{"formula": "mercury indium aluminum oxide (HgInAlO4)", "sg": "#160", "xc": "MACE-MPA-0 (machine-learned potential)", "bulk modulus K [GPa]": 139}